{"formula": "a-InGaZnO (In:Ga:Zn = 2:1:3)", "case": "In atom (bonded to 5 O; to 6 O without the defect; 2.44 Å from the defect) at an O vacancy holding one H (charge +1; as H on metal; the missing O was bonded to 2 In and 2 Zn; nearest metals In at 1.9 Å, Zn at 1.9 Å, In at 2.4 Å, Zn at 2.4 Å and Zn at 3.7 Å)", "xc": "r²SCAN", "remark": "not checked against measurements; a learned potential made the glass; without the cell's charged background, about 0.2 eV higher per unit of positive charge; with the core hole its sign may differ", "initial-state indium 1s core-electron binding energy minus its mean value in the film without defects [eV]": 0.10, "initial-state In 1s core-level shift (CLS) from the same atom's binding energy in the pristine structure [eV]": 0.03}
{"formula": "perovskite SrTiO3", "case": "(110) film clamped to the lattice of LaNiO3, space group Imm2, pseudocubic axes a ≤ b, single domain at 0 K and fixed strain", "xc": "r2SCAN+rVV10 with PBEsol's Born charges and ε∞", "remark": "this method missed its lab check; functionals disagree on whether it's polar; seems to include a switch that may be irreversible; the cell is polar, so this may be a frozen ferroelectric's response; r2SCAN+rVV10 missed a lab check of how strain shifts anatase's soft mode; omits the quantum motion that keeps real SrTiO3 non-polar", "out-of-plane polarization change ΔP⊥ under a field of 1 MV/cm applied in the softer sense [μC cm⁻²]": 26.95, "stored energy density at an out-of-plane field of 1 MV/cm in the softer direction [J/cm³]": 5.75}
{"formula": "NH2 adsorbed on bare Ta(110)", "case": "coverage 0.81 per nm², intact", "xc": "RPA@PBEsol//r2SCAN+rVV10", "remark": "not checked against measurements", "adsorption energy (negative if bound) [eV]": -3.75}
{"formula": "gaseous TiCl(OH)3", "case": "name: chlorotrihydroxotitanium", "xc": "B2GP-PLYP-D3(BJ)//ωB97X-D3(BJ)", "remark": "not checked against measurements", "ionisation energy (vertical) [eV]": 10.99, "adiabatic IE [eV]": 10.49, "vertical electron affinity [eV]": -0.03, "adiabatic electron affinity Eea [eV]": 1.03, "anion VDE [eV]": 1.79}
{"formula": "Co(0001) (clean surface)", "case": "surface Co atom (bonded to 9 Co, and to Mo of the adsorbate; 0.1 Å below the adsorbate-free surface's top heavy atom) beside the adsorbed product of the step MoO2Cl2 → MoOCl2* + O*, surface concentration Γ = 1.19 nm⁻²", "xc": "RPBE ΔSCF on r2SCAN+rVV10 geometries", "remark": "its lab check passed, but had no case like this; the product may have lower forms; about the mean of a spin-split line", "cobalt 2p3/2 core-electron binding energy shift (ΔCEBE) from the same level in the substrate [eV]": 0.33}
{"formula": "a-Al2O3 with an OH site density of 7.2 sites/nm²", "case": "benzenethiol adsorbed, cell footprint 1.11 nm², gas pressure set to 10 Pa", "xc": "transition-state theory on r2SCAN+rVV10", "remark": "not checked against measurements; one patch of a glass that a learned potential made; the slab has a lower form", "log10(equilibrium coverage) of the molecularly adsorbed species at 250 °C, as a fraction of sites and with reactions neglected": -4.1}
{"formula": "SiClI* → SiI* + Cl* on Si-terminated TiSi(210) (b < c < a)", "xc": "rev-vdW-DF2", "remark": "this method missed its lab check", "forward activation barrier from the adsorbed reactant [eV]": 0.20}
{"formula": "Si dangling bond (backed by three N) with added H near the interface of SiO2 on Si3N4", "case": "2.0 Å deep in a-Si3N4, measured from interface 1", "xc": "r²SCAN", "remark": "one site in one model; shallow levels aren't counted; a lower structure may be missing", "lowest-formation-energy charge state across the whole amorphous Si3N4 band gap [e]": 0.00}
{"formula": "antipolar orthorhombic (Pbca) ZrO2 with Ge on 3.12% of the cation sites", "case": "stress-free, one quasi-random Zr31GeO64 cell", "xc": "r2SCAN+rVV10", "remark": "not checked against measurements", "pseudocubic lattice parameter, shortest axis [angstrom]": 5.027, "intermediate pseudocubic lattice constant [angstrom]": 5.075, "largest pseudocubic lattice parameter [angstrom]": 5.246}
{"formula": "the reaction TaCl5* + H* → TaCl4* + HCl* on Al-terminated Al3Ta(110)", "xc": "harmonic transition-state theory on RPBE//rev-vdW-DF2", "remark": "the program warned about an electronic state; only an estimate, as no saddle converged", "base-10 logarithm of the per-site reverse rate constant in s⁻¹ at 300 °C and unit coverages": 2.2}
{"formula": "alpha-quartz SiO2", "sg": "P3221", "case": "Ge on Si's site next to interstitial O, charge +2, spin 1, about C1 symmetry, nucleus: Ge with 4 O at 1.69 to 1.91 Å, part of the defect, 3.3 Å from the atom with the most spin", "xc": "r2SCAN on HSE06 geometries", "germanium-73 quadrupole coupling constant (QCC) [MHz]": -59.3, "integrated spin magnetization in the atom's Voronoi volume [electrons]": 0.000}
{"formula": "amorphous In-Ga-Zn oxide (In:Ga:Zn = 4:2:3)", "case": "In atom (bonded to 5 O; 3.25 Å from the defect) at interstitial H (charge +1; as a hydroxyl; nearest metals Zn at 2.2 Å, Zn at 2.6 Å, In at 2.6 Å, In at 2.7 Å and In at 2.8 Å)", "xc": "HSE06 on r2SCAN geometries", "remark": "such values missed their lab check, which had only other elements; a learned potential made the glass", "¹¹⁵In nuclear quadrupole coupling constant (C_Q) [MHz]": 181}